We ran r²SCAN with HSE06 band edges on interstitial K in MgZn7Se8 (F-43m) (an ordered alloy, in the growth that favours it most, with chemical potentials relative to the elements of -1.4 eV for K) (remark: a lower state may be missing; not checked against measurements) and found that its formation energy at the VBM for charge state +1 is 1.23 eV and its formation energy for EF in the middle of the band gap is 2.47 eV.
We ran r²SCAN+rVV10 with HSE06 band edges on Zn-site Sb in ZnMgSe2 (P-4m2) (an ordered alloy, in the growth that favours it most, with chemical potentials relative to the elements of 0 eV for Sb and -1.18 eV for Zn) (remark: not checked against measurements) and found that its formation energy at the VBM for charge state +2 is -0.56 eV, its formation energy at the VBM for charge state +1 is -0.14 eV, its formation energy at the VBM for charge state 0 is 1.86 eV, its formation energy at the VBM for charge state -1 is 4.43 eV, its formation energy at the VBM for charge state -2 is 7.67 eV and its formation energy at the VBM for charge state -3 is 11.30 eV.
We ran r²SCAN with HSE06 band edges on an interstitial Co atom in Zn3MgSe4 (P-43m) (an ordered alloy, in the growth that favours it most, with chemical potentials relative to the elements of 0 eV for Co) (remark: a lower state may be missing; not checked against measurements) and found that its formation energy at the VBM for charge state +2 is -0.35 eV, its formation energy at the VBM for charge state +1 is 0.35 eV, its formation energy at the VBM for charge state 0 is 2.88 eV, its formation energy at the VBM for charge state -1 is 5.96 eV and its formation energy for EF in the middle of the band gap is 1.67 eV.
When Al-site Sr in magnesium aluminate spinel (Fd-3m) (in the growth that favours it most, with chemical potentials relative to the elements of -5.3 eV for Sr and -6.77 eV for Al) is calculated with r²SCAN with HSE06 band edges + a polaron self-interaction correction (remark: not converged with the cell's size; not checked against measurements), the formation energy at the VBM for charge state 0 is 4.89 eV.
We ran r²SCAN with HSE06 band edges on an interstitial Ag atom in wurtzite indium nitride (with chemical potentials relative to the elements of -0.19 eV for Ag) (remark: an unsure finite-size correction; a lower state may be missing; not checked against measurements) and found that its formation energy at the VBM for charge state +1 is 2.58 eV and its formation energy for EF in the middle of the band gap is 2.92 eV.
When Zr-site In in monoclinic zirconia (P21/c) (in the growth that favours it most, with chemical potentials relative to the elements of -2.98 eV for In and -9.04 eV for Zr) is calculated with r²SCAN with HSE06 band edges (remark: not checked against measurements), the formation energy at the VBM for charge state +1 is 1.31 eV.
When an interstitial W atom in rutile magnesium fluoride (in the growth that favours it most, with chemical potentials relative to the elements of 0 eV for W) is calculated with r²SCAN with HSE06 band edges (remark: a lower state may be missing; not checked against measurements), the formation energy at the VBM for charge state +1 is 4.62 eV, the formation energy at the VBM for charge state 0 is 12.04 eV, the formation energy at the VBM for charge state -1 is 20.40 eV and the formation energy at the VBM for charge state -2 is 29.63 eV.
We ran r²SCAN with HSE06 band edges on In-site Nb in AlInP2 (P-4m2) (in the growth that favours it most, with chemical potentials relative to the elements of -1.45 eV for Nb and 0 eV for In) (remark: the defect may not keep this charge in a larger cell; not checked against measurements) and found that its formation energy at the VBM for charge state -2 is 7.57 eV.
We ran r²SCAN with HSE06 band edges on an interstitial Pt atom in Al7ScN8 (Cm) (an ordered alloy, in the growth that favours it most, with chemical potentials relative to the elements of -0.39 eV for Pt) (remark: a lower state may be missing; not converged with the cell's size; the host itself is unstable; the chemical potentials are unsure; not checked against measurements) and found that its formation energy at the VBM for charge state +1 is 4.16 eV, its formation energy at the VBM for charge state 0 is 5.70 eV, its formation energy at the VBM for charge state -1 is 10.76 eV, its formation energy at the VBM for charge state -2 is 15.77 eV, its formation energy at the VBM for charge state -3 is 21.43 eV and its formation energy for EF in the middle of the band gap is 5.70 eV.
We ran r²SCAN+rVV10 with HSE06 band edges on an interstitial Ru atom in rock-salt lead selenide (Fm-3m) (in the growth that favours it most, with chemical potentials relative to the elements of 0 eV for Ru) (remark: a lower state may be missing; the defect may not keep this charge in a larger cell; not checked against measurements) and found that its formation energy at the VBM for charge state +4 is 2.48 eV.
When an interstitial Ag atom in luzonite AlGa3As4 (an ordered alloy, with the pure elements as reservoirs) is calculated with HSE (remark: a lower state may be missing; the guest may have taken a host atom's site; not checked against measurements), the formation energy at the VBM for charge state -1 is 4.22 eV.
We ran HSE on Re on Li's site in ferroelectric LiNbO3 (R3c) (with the pure elements as reservoirs) (remark: a hybrid suits this metal reservoir poorly; not checked against measurements) and found that its formation energy at the VBM for charge state 0 is 5.21 eV.
When an interstitial Cr atom in wurtzite beryllium oxide (P63mc) (in the growth that favours it most, with chemical potentials relative to the elements of 0 eV for Cr) is calculated with r²SCAN with HSE06 band edges (remark: a lower state may be missing; the guest may have taken a host atom's site; not checked against measurements), the formation energy at the VBM for charge state -1 is 19.17 eV.
When Li on In's site in InAl7N8 (Cm) (an ordered alloy, with chemical potentials relative to the elements of -0.84 eV for Li and 0 eV for In) is calculated with r²SCAN with HSE06 band edges (remark: an unsure finite-size correction; not checked against measurements), the formation energy at the VBM for charge state -2 is 6.52 eV and the formation energy for EF in the middle of the band gap is 1.99 eV.
When Al-site Au in zinc-blende aluminum phosphide (in the growth that favours it most, with chemical potentials relative to the elements of -0.12 eV for Au and -1.29 eV for Al) is calculated with r²SCAN with HSE06 band edges (remark: not checked against measurements), the formation energy at the VBM for charge state 0 is 2.03 eV, the formation energy at the VBM for charge state -1 is 3.16 eV, the formation energy at the VBM for charge state -2 is 4.89 eV and the formation energy for EF in the middle of the band gap is 2.02 eV.
We ran r²SCAN with HSE06 band edges on an interstitial B atom in monoclinic hafnium oxide (P21/c) (in the growth that favours it most, with chemical potentials relative to the elements of -0.17 eV for B) (remark: a lower state may be missing; not checked against measurements) and found that its formation energy at the VBM for charge state -3 is 18.80 eV.